Calculated properties

At the derived from r2SCAN, and from the RPA on the lowest face (on RPBE's orbitals, with r2SCAN's relaxation) level, B2 NiAl [Pm-3m] shows a ratio of shear modulus times atomic spacing to surface energy by the RPA of 10.5.
At the derived from r2SCAN, and from the RPA on the lowest face (on RPBE's orbitals, with r2SCAN's relaxation) level, beta-BMo [Cmcm] shows a ratio of shear modulus times atomic spacing to surface energy by the RPA of 15.4.